Within r2SCAN, Rh (fcc) sigma-3 (112)[1-10] symmetric tilt grain boundary containing Al (solute replacing Rh at 1.4 Å from the GB plane, coverage of 1 atom per 0.71 nm²) (remark: this method missed its lab check) is found to have an E_seg relative to a substitutional site in bulk Rh (negative if bound) of -0.09 eV.